First-principles data

We ran PET-OMat-S (machine-learned potential) on neutral Li_i in rock-salt PbTe (space group No. 225) (32-atom cell, Te-rich) and found that its formation energy is -0.74 eV.
We ran SevenNet-0+D3(BJ) (machine-learned potential) on neutral N_i in willemite-II Si3N4 (space group No. 220) (28-atom cell, N-rich) and found that its formation energy is 4.36 eV.
When neutral v_Al (site 4 of 5) in trigonal ordered W0.5Mo0.5Al5 (space group No. 149) (36-atom cell, from the pure elements) is calculated with DFT (PBEsol), the formation energy is 2.05 eV.
When a neutral B vacancy (site 12 of 12) in GaB6As (space group C2) (32-atom cell, from the pure elements) is calculated with SevenNet-0 (machine-learned potential), the formation energy is 2.14 eV.
We ran rev-vdW-DF2 on neutral Ge_Si (next to 1 Ge and 3 Si) in rhombohedral ordered Si0.5Ge0.5 (space group No. 160) (under +0.5% of biaxial strain in the (0001) plane ({111} on the underlying cubic axes), 32-atom cell, Si-rich) (remark: doubtful: it includes the strain energy of another functional's geometry) and found that its formation energy is 0.00 eV.
When neutral O_i in orthorhombic NbTaO5 (space group No. 25) (28-atom cell, from the pure elements) is calculated with SevenNet-l3i5 (machine-learned potential), the formation energy is 3.38 eV.
When neutral Y_Nb in orthorhombic NbYB4 (space group No. 47) (24-atom cell, from the pure elements) is calculated with DFT (PBEsol), the formation energy is 0.89 eV.
We ran PBE+D3(BJ) on neutral v_S (next to 2 Pd and 1 Pt) in monoclinic PdPtTe2S2 (space group No. 6) (24-atom cell, from the pure elements) and found that its formation energy is 1.58 eV.
We ran r2SCAN meta-GGA on neutral v_Bi in tetragonal Bi2O2Se (space group No. 139) (25-atom cell, from the pure elements) (remark: doubtful: it includes the strain energy of another functional's geometry) and found that its formation energy is 4.43 eV.
We ran MACE-MPA-0 (machine-learned potential) on neutral v_K in tetragonal NbTaK2O6 (space group No. 123) (30-atom cell, from the pure elements) and found that its formation energy is 3.53 eV.
We ran r2SCAN meta-GGA on neutral v_O (next to 1 Sn) in tetragonal SnZrBa3O7 (space group No. 107) (24-atom cell, from the pure elements) (remark: doubtful: it includes the strain energy of another functional's geometry) and found that its formation energy is 4.93 eV.
When neutral v_Si (site 2 of 2) in rhombohedral ZnCdSi2O6 (space group No. 146) (40-atom cell, from the pure elements) is calculated with PET-OMat-S (machine-learned potential), the formation energy is 12.66 eV.
We ran DFT (PBEsol) on a neutral Hf vacancy (site 4 of 4) in Hf8N5 (space group P-4m2) (26-atom cell, N-rich) and found that its formation energy is 1.31 eV.
We ran MACE-MPA-0 (machine-learned potential) on neutral v_S in trigonal ordered MoS0.5Se1.5 (space group No. 156) (under -1% of biaxial strain in the (0001) plane, 24-atom cell, from the pure elements) (remark: doubtful: it includes the strain energy of another functional's geometry) and found that its formation energy is 2.54 eV.
We ran optB86b-vdW on neutral F_i in rhombohedral Al2S3 (space group No. 167) (30-atom cell, Al-rich) (remark: doubtful: it includes the strain energy of another functional's geometry) and found that its formation energy is -0.52 eV.
We ran AM05 on a neutral C interstitial in beta-MoGe2 (space group I4/mmm) (27-atom cell, Ge-rich) (remark: doubtful: it includes the strain energy of another functional's geometry) and found that its formation energy is 3.28 eV.
We ran PET-MAD-S 1.6 (machine-learned potential) on a neutral S-on-W antisite (next to 5 S and 1 Se) in a sheet of W2MoS5Se (27-atom cell, from the pure elements) and found that its formation energy is 5.53 eV.
We ran PBE+D3(BJ) on neutral B_As (site 1 of 4) in orthorhombic Ga5BAs6 (space group No. 25) (24-atom cell, from the pure elements) (remark: doubtful: it includes the strain energy of another functional's geometry) and found that its formation energy is 2.32 eV.
We ran DFT (PBE) on neutral H_i in monoclinic Au7InO4 (space group No. 12) (36-atom cell, from the pure elements) and found that its formation energy is 0.70 eV.
We ran DFT (PBE) on neutral N_i in cubic ZrN (32-atom cell, Zr-rich) (remark: doubtful: it includes the strain energy of another functional's geometry) and found that its formation energy is 7.07 eV.
We ran DFT (PBE) on neutral B_i in hexagonal ordered Ta0.25Nb0.75C (space group No. 187) (32-atom cell, from the pure elements) (remark: doubtful: it includes the strain energy of another functional's geometry) and found that its formation energy is 2.34 eV.
We ran PET-OMAD-S (machine-learned potential) on a neutral Zn vacancy (site 2 of 4) in Cd4Zn4STe7 (space group P1) (32-atom cell, from the pure elements) and found that its formation energy is 1.91 eV.
When neutral H_i in tetragonal Zn4RbAs3 (space group No. 123) (32-atom cell, from the pure elements) is calculated with MACE-MPA-0 (machine-learned potential), the formation energy is 0.69 eV.
When a neutral O vacancy in CuO (space group P42/mmc) (32-atom cell, O-rich) is calculated with SevenNet-0 (machine-learned potential), the formation energy is 1.74 eV.